Calculations on Ba3Pt4Bi4 (space group Immm) with r²SCAN+rVV10 yield an elastic modulus c44 of 26.7 GPa, an elastic modulus c55 of 3.1 GPa and an elastic modulus c66 of 23.7 GPa.
Calculations on LiBC₂O₄F₂·2H₂O (space group P2₁/c) with r²SCAN+rVV10 yield an elastic modulus c46 of 5.2 GPa.
With r²SCAN+rVV10, we obtain for Ga₂S₃ (space group C2/m) an elastic modulus c44 of -0.2 GPa, an elastic modulus c55 of 16.4 GPa, an elastic modulus c66 of 17.4 GPa, an elastic modulus c15 of 5.9 GPa, an elastic modulus c25 of 0.7 GPa and an elastic modulus c35 of 2.7 GPa.
With r²SCAN+rVV10, we obtain for KGdGeS4 (space group P21) an elastic modulus c46 of 0.2 GPa.
With r²SCAN+rVV10, we obtain for BaDyCuTe₃ (space group Cmcm) an elastic modulus c11 of 87.9 GPa, an elastic modulus c12 of 31.1 GPa, an elastic modulus c13 of 17.3 GPa, an elastic modulus c22 of 59.5 GPa, an elastic modulus c23 of 26.7 GPa and an elastic modulus c33 of 88.0 GPa.
With r2SCAN, we obtain for Zr₅Ge₃O (space group P6₃/mcm) an elastic modulus c11 of 296 GPa, an elastic modulus c12 of 103 GPa, an elastic modulus c13 of 78.1 GPa, an elastic modulus c33 of 260 GPa and an elastic modulus c44 of 87.0 GPa.
Calculations on La₂PtAuGe₄ (space group Amm2) with r2SCAN yield an elastic modulus c11 of 146 GPa, an elastic modulus c12 of 63.8 GPa, an elastic modulus c13 of 85.1 GPa, an elastic modulus c22 of 135 GPa, an elastic modulus c23 of 74.1 GPa and an elastic modulus c33 of 156 GPa.
Calculations on HfNi₄Pt (space group F-43m) with r2SCAN yield an elastic modulus c11 of 358 GPa, an elastic modulus c12 of 159 GPa and an elastic modulus c44 of 114 GPa.
Calculations on YCr₂Al₂₀ (space group Fd-3m) with r2SCAN yield an elastic modulus c11 of 166 GPa, an elastic modulus c12 of 57.5 GPa and an elastic modulus c44 of 59.8 GPa.
Calculations on BiTeSe₄ (space group P2/m) with r²SCAN+rVV10 yield an elastic modulus c46 of -8.7 GPa.
With r2SCAN, we obtain for La₃Pt₄Al₄ (space group Immm) an elastic modulus c11 of 192 GPa, an elastic modulus c12 of 102 GPa, an elastic modulus c13 of 84.0 GPa, an elastic modulus c22 of 147 GPa, an elastic modulus c23 of 72.7 GPa and an elastic modulus c33 of 157 GPa.
With r²SCAN+rVV10, we obtain for C24H22Cu2I2N4 (space group P-1) an elastic modulus c44 of 12.6 GPa, an elastic modulus c55 of 7.4 GPa, an elastic modulus c66 of 6.9 GPa, an elastic modulus c14 of -0.2 GPa, an elastic modulus c15 of 2.8 GPa and an elastic modulus c16 of 1.4 GPa.